{"formula": "silver phosphate", "sg": "#31", "xc": "r²SCAN", "effective electron mass in the a direction [m_e]": 0.37, "m_e*[010] [m_e]": 0.38, "electron mass parallel to the c-axis [m_e]": 0.55}
{"formula": "Sr2Pd3Sb2", "sg": "#12", "xc": "r²SCAN", "lightness (L*)": 71, "CIELAB a* (+ red, − green)": 0.00, "CIE b*": 3, "C*": 3}
{"formula": "Sc4SeS3", "sg": "#65", "xc": "r²SCAN", "plasma frequency [eV]": 3.97, "square root of the mean-square Fermi velocity [×10⁵ m/s]": 4.88, "ρλ [×10⁻¹⁶ Ω m²]": 16.3, "plasma frequency along the direction where it is lowest [eV]": 3.29, "ω_p,max [eV]": 4.67, "ρ × λ (best axis) [×10⁻¹⁶ Ω m²]": 12.6}
{"formula": "SrPuO3", "sg": "Pnma", "xc": "r²SCAN+U", "principal component of the electric field gradient at the strontium site [×10²¹ V/m²]": -5.78, "(V_xx − V_yy)/V_zz at the Sr site": 0.44, "modulus of the strontium nuclear quadrupole coupling e²Qq/h [MHz]": 42.6, "frequency of the uppermost Sr NQR line [MHz]": 6.99}
{"formula": "BaCdSn2F8", "sg": "#10", "xc": "r²SCAN+rVV10", "avg. Bader vol. (Ba) [Å³]": 23.5, "avg. Bader vol. (Cd) [Å³]": 14.6, "avg. Bader vol. (Sn) [Å³]": 21.3, "avg. Bader vol. (F) [Å³]": 14.4}
{"formula": "gamma-Au5Zn8", "sg": "I-43m", "xc": "r²SCAN", "modulus of elasticity in shear [GPa]": 46.8, "Young's modulus E [GPa]": 125, "Poisson coefficient": 0.33, "ρ [g/cm³]": 12.4, "bulk modulus (K) [GPa]": 126, "universal anisotropy": 0.01}
{"formula": "HfTaNiP", "sg": "#11", "xc": "r²SCAN", "principal component of the electric field gradient at the phosphorus site [×10²¹ V/m²]": 0.69, "(V_xx − V_yy)/V_zz at the P site": 0.01}
{"formula": "C21H14N2OS", "sg": "P-1", "xc": "r²SCAN+rVV10 shifted to the HSE06 gap", "E_onset (direct absorption, α = 1/μm) [eV]": 3.63, "theoretical optical absorption onset relative to E_g [eV]": 0.04, "E_onset (direct absorption, α = 10/μm) [eV]": 3.64, "direct optical absorption coefficient α at λ = 589 nm [per μm]": 0.00, "limiting efficiency of a 0.5-micrometre-thick solar cell based on the direct absorption spectrum [%]": 0.8}
{"formula": "InGaMo2O8", "sg": "#164", "xc": "r²SCAN+U", "bandgap pressure coefficient α_P [meV/GPa]": -270, "theoretical bandgap volume deformation potential α_V [eV]": 9.53, "theoretical volume deformation potential of the minimum direct band gap [eV]": 8.89, "bulk modulus (K) [GPa]": 35.4}
{"formula": "SrCa2RhO6", "sg": "#14", "xc": "r²SCAN", "electron effective mass m* [m_e]": 6.00}
{"formula": "RaGdCuO2(BO3)", "sg": "#100", "xc": "r²SCAN+U", "theoretical E_gap [eV]": 1.24}
{"formula": "Li4TeS", "sg": "#123", "xc": "HSE", "theoretical minimum vertical gap between the valence and conduction bands [eV]": 3.08, "theoretical SOC-corrected band gap [eV]": 2.84, "theoretical min. direct gap (incl. SOC) [eV]": 2.84}
{"formula": "bismuth thiophosphate", "sg": "#14", "xc": "r²SCAN+rVV10 shifted to the HSE06 gap", "refractive index at 589 nm nearly normal to the bc plane": 2.71, "refractive index for 589 nm light polarised parallel to the b-axis": 2.93, "refractive index at 7° from [001] at a wavelength of 589 nm": 3.04}
{"formula": "SrUNbO6", "sg": "#163", "xc": "r²SCAN+U shifted to the HSE06 gap", "refractive index at 589 nm (E ⊥ c)": 2.13, "refractive index n_c at 589 nm": 1.90}
{"formula": "Pd2Ag6Au", "sg": "#136", "xc": "r²SCAN", "lightness (L*)": 80, "CIELAB a* (+ red, − green)": 1, "CIE b*": 5, "C*": 5}
{"formula": "Sr4CoRuO8", "sg": "#65", "xc": "r²SCAN+U", "occupation n_3d per Co atom": 6.8, "centre of gravity of the occupied Co 3d states with respect to the top of the valence band [eV]": -5.07, "occupation n_4d per Ru atom": 5.6, "centre of gravity of the occupied Ru 4d states with respect to the top of the valence band [eV]": -4.24, "occupation n_2p per O atom": 5.2, "centre of gravity of the occupied O 2p states with respect to the top of the valence band [eV]": -2.51}
{"formula": "K2LaYTe4", "sg": "P2/m", "xc": "r²SCAN+rVV10 shifted to the HSE06 gap", "theoretical optical absorption onset relative to E_g [eV]": 0.64, "E_onset (direct absorption, α = 10/μm) [eV]": 2.88, "direct optical absorption coefficient α at λ = 589 nm [per μm]": 0.00, "limiting efficiency of a 0.5-micrometre-thick solar cell based on the direct absorption spectrum [%]": 7.0}
{"formula": "Ca2ScHfAs4", "sg": "#10", "xc": "r²SCAN", "average imaginary part of the interband relative permittivity (800–2500 nm)": 13}
{"formula": "SrY2MnN4", "sg": "#63", "xc": "r²SCAN+SOC", "Mn orbital moment for magnetization along the b axis [μ_B]": -0.017, "orbital contribution to the Mn magnetic moment with spins oriented along the a axis [μ_B]": -0.013}
{"formula": "CrNi6Ag", "sg": "#123", "xc": "r²SCAN", "plasma frequency [eV]": 3.06, "square root of the mean-square Fermi velocity [×10⁵ m/s]": 2.06, "ρλ [×10⁻¹⁶ Ω m²]": 12.7, "plasma frequency along the direction where it is lowest [eV]": 2.21, "ω_p,max [eV]": 3.40, "ρ × λ (best axis) [×10⁻¹⁶ Ω m²]": 10.7}
{"formula": "Ni4PdPt3", "sg": "#99", "xc": "r²SCAN", "μ_Pd [μ_B]": 0.26}
{"formula": "BaCaLa2Ni", "sg": "#123", "xc": "r²SCAN", "real part of the dielectric constant at a wavelength of 633 nm": -6.0, "imaginary part of the dielectric function at 633 nm": 17}
{"formula": "Mg2SnNb2O8", "sg": "#15", "xc": "r²SCAN", "minimum Nb–O interatomic distance [Å]": 1.82, "minimum Mg–O interatomic distance [Å]": 2.00, "minimum Sn–O interatomic distance [Å]": 2.40}
{"formula": "Heusler HoCu2In", "xc": "r²SCAN", "spectral reflectance R(λ) at 450 nm [%]": 41, "spectral reflectance R(λ) at 550 nm [%]": 52, "spectral reflectance R(λ) at 633 nm [%]": 48, "spectral reflectance R(λ) at 650 nm [%]": 49}